Q: What does PBEsol give for C_Si^0 (site 1 of 3) in rhombohedral TiSi5C6 in R3 (48-atom cell, from the pure elements) (remark: doubtful: the cell isn't fully relaxed)?
A: The ΔEf is 3.9 eV.

Task: estimate the LDA result for Vac_Ta^0 in monoclinic Ta2Nb3Ru5 in P2/m (30-atom cell).
Answer: density of states within about 0.4 eV of the Fermi energy 0.728 states/eV per atom

Task: estimate the r2SCAN+SOC result for monoclinic Pb2HgS3 in C2/m (remark: doubtful).
Answer: hole eff. mass (directional harmonic avg.) 0.392 m₀

Task: estimate the BLYP result for Ag substituting for Cr in L12 CrPt3 in Pm-3m (1 in 8) (remark: doubtful: it includes the strain energy of another functional's geometry).
Answer: substitution energy E_sub 1.1 eV

Q: What does HSE06 give for O_Br in a sheet of RhTeBr (1 in 12)?
A: The substitution energy E_sub is 1.5 eV.

Task: estimate the PBEsol result for a neutral Cu vacancy in Mn4CuAl5 in P4/mmm (40-atom cell).
Answer: density of states within about 0.4 eV of the Fermi energy 0.537 states/eV per atom, spin polarization near EF -33.59 %, total magnetic moment per cell 35.14 Bohr magnetons and maximum spin magnetic moment on a single atom 2.318 Bohr magnetons

Q: What does PBEsol give for a (100)-oriented surface of monoclinic TiWSi4 in C2/m (13.6 Å film)?
A: The density of states within about 0.2 eV of the Fermi energy is 0.523 states/eV per atom.

Q: What does vdW-DF3-opt2 give for a (110)-oriented surface of orthorhombic TiRu3P2 in Pmc21 (9.8 Å film)?
A: The density of states within about 0.2 eV of the Fermi energy is 0.606 states/eV per atom.

Q: What does PBEsol give for triclinic Pd4Au7 in P-1?
A: The formation energy from the elements is -0.1 eV per atom.

Task: estimate the r2SCAN result for the (110) surface of TiAu2Al in Fm-3m (11.3 Å film).
Answer: work function 4.6 eV

Task: estimate the HSE06 result for the (010) surface of Ta5Pt in Cmmm (13.5 Å film).
Answer: work function 4.7 eV

Q: What does PBEsol give for hexagonal ZrCrAlC in P-6m2?
A: The cell length a is 3.071 Å, the c-axis lattice parameter is 13.64 Å, the calculated density is 5.432 g/cc, the average nearest-neighbor distance ⟨dNN⟩ is 2.280 Å and the minimum nearest-neighbour distance is 1.994 Å.

Task: estimate the HSE06 result for a neutral Zn vacancy in BaAg10Zn2 in P-1 (26-atom cell).
Answer: density of states within about 0.4 eV of the Fermi energy 0.289 states/eV per atom

Task: estimate the LDA result for rhombohedral Ga2B5N6P in R3m.
Answer: density of states within about 0.4 eV of the Fermi energy 0.041 states/eV per atom

Task: estimate the PBEsol result for a (110)-oriented surface of triclinic K3BiO4 in P-1 (7.6 Å film).
Answer: ionization energy 4.3 eV

Q: What does HSE06 give for rhombohedral Cs2BrClF12 in R-3?
A: The formation energy from the elements is -1.3 eV per atom.